Compound	System	Functional	Remark	Result
Si(001)–HfO2 interface	Hf atom (bonded to 5 O at 1.99 to 2.25 Å; 2.0 Å from the defect's centre; 2.7 Å into the amorphous HfO2 from the interface) at an O vacancy (charge 0; 4.2 Å into the amorphous HfO2 from the interface) in a stack	HSE06 ΔSCF	atoms' shifts narrowly missed their lab check; one small model of the interface; the frozen core made Hf's shifts 21% too large in test molecules	Hf 4f BE shift vs. the same atom without the defect -0.71 eV
clean tungsten (110) surface	reaction Zr(NMe2)4 → C8H23N4Zr* + H* (by C-H scission; Zr(NMe2)4 = tetrakis(dimethylamido)zirconium) at a full inhibitor layer of butanethiol (bound by BuSH → C4H9* + S* + ½ H2; 2.7 per nm²), less one molecule per cell,, 1.48 nm² cell	rev-vdW-DF2//r2SCAN+rVV10	not checked against measurements; other bonds change too	final-state energy with products adsorbed, relative to reactants at infinite separation -1.51 eV
the reaction RuCl(CO)2* → RuCl(CO)* + CO* on Ru(0001)	-	rev-vdW-DF2	this method puts whole depositions too far uphill	reaction energy with each species adsorbed separately -0.45 eV
hydroxylated monoclinic HfO2(001), with 7.6 bridging OH per nm²	surface Hf atom (bonded to 6 O, and to Cl of the adsorbate; 1.1 Å below the adsorbate-free surface's top heavy atom) beside the adsorbed product of the step O-H* + HfCl4 → O-HfCl3* + HCl, coverage 0.95 per nm²	r2SCAN ΔSCF on r2SCAN+rVV10 geometries	its lab check passed, but had no case like this; its calibration, in a metal, may not carry over; the product may have lower forms; less sure for a transition metal in a compound	Hf 4f7/2 core-level binding energy (CLBE, from the surface's pre-adsorption vacuum level, aligned to one measured peak) 21.36 eV